Computed values

Crystal & Space group & Case & Theory & Remark & Result \\
\hline
KYS$_{2}$ & R$\bar{3}$m, no. 166 & uniaxial strain ε = +1% along [11$\bar{2}$0] & DFT-PBEsol & - & m$_{h}$* (harmonic average over directions) 0.541 m0; E$_{strain}$ 0.579 meV/atom; uniaxial stress σ (positive in tension) 0.783 GPa \\
Mo$_{4}$SSe$_{7}$ & Pm, no. 6 & - & GFN1-xTB (tight binding) & doubtful: it relaxed to a cell whose proportions differ from the given one's by over 8% & m$_{h}$* (harmonic average over directions) 1.248 m0 \\